Calculated properties

* (11-20) 180° domain boundary of R3c LiTaO3, the Y wall, at +2% biaxial strain across the polar axis: DFT-r2SCAN domain-wall width, defined as 2ξ of the fitted tanh profile 2.9 Å
* the 180° domain wall on (100) in tetragonal PbTiO3, at +1% biaxial strain across the polar axis: DFT-PBEsol (remark: the same calculation in r2SCAN+rVV10 missed its lab check) domain-wall width, defined as 2ξ of the fitted tanh profile 3.5 Å